DFT results

| Crystal | Symmetry | Case | Theory | Remark | Result |
|---|---|---|---|---|---|
| inward diffusion of S at the Al-terminated (110) surface of the γ phase of TiAl | - | indices of the four-atom cell, 1.5 S atoms/nm², from its most stable site on the surface to that up to 2.15 Å deep | rev-vdW-DF2 | not checked against measurements; the saddle leads to a state with a displaced host atom | ZPE-uncorrected overall barrier 2.98 eV; shift in activation energy due to zero-point vibrations 0 eV; prefactor of the rate constant at 300 °C 2.7e+12 s⁻¹ |
| non-crystalline In-Zn oxide of metal composition In:Zn = 5:1 | - | O atom (of a hydroxyl; neighbours In at 2.19 Å (which has 5 O), In at 2.22 Å (6 O), In at 2.44 Å (6 O); H at 0.984 Å; 0.98 Å from the defect) at interstitial H (charge -1; as a hydroxyl; nearest metals In at 2.5 Å, In at 2.6 Å, In at 2.6 Å, In at 2.8 Å and In at 2.9 Å) | HSE06 on r²SCAN geometries | such values missed their lab check; a learned potential made the glass; it may ionize in a larger cell; metals trap two of the electrons, and in HSE06 such forms are almost never as stable as charge +1 | ¹⁷O quadrupole coupling constant (C_Q) -4.27 MHz; asymmetry parameter of the nuclear quadrupole interaction 0.45 |
| BiSbTe3 | P2/m, #10 | H interstitial, an ordered alloy | r²SCAN+rVV10 | - | Q_Bader(H), q = +1 -0.08 e; Q_Bader(H), q = -1 -0.31 e |
| Er-doped polar orthorhombic ZrO2 (Pca2₁) with Er on 6.25% of cation sites and charge-compensating vacancies on 1.56% of O sites | - | clamped to the polar phase's (001) plane at -2% biaxial strain, in its own lowest orientation, one quasi-random Zr30Er2O63 cell | r²SCAN+rVV10 | - | ECN(Er) 6.3; mean Er bond length 2.248 angstrom; ECN(Zr) 6.6; mean Zr bond length 2.141 angstrom; ECN(O) 3.4; mean O bond length 2.144 angstrom |